DFT results

| formula | theory | remark | base-10 logarithm of the forward reaction rate constant in s⁻¹ at 200 °C | base-10 logarithm of the forward reaction rate constant in s⁻¹ at 300 °C | base-10 logarithm of the forward reaction rate constant in s⁻¹ at 400 °C | common logarithm of the rate constant of the back reaction in s⁻¹ per site, at 300 °C and unit coverages | log₁₀ of the surface reaction probability per collision from the gas phase at 300 °C |
|---|---|---|---|---|---|---|---|
| CH₃CHCHC(CH₃)O(ads) → CH₃CCHC(CH₃)O(ads) + H(ads) on Al-terminated NiAl(100) | harmonic transition-state theory on rev-vdW-DF2 | this method missed its lab check on barriers | 1.9 | 3.9 | 5.4 | 2.7 | 0.0 |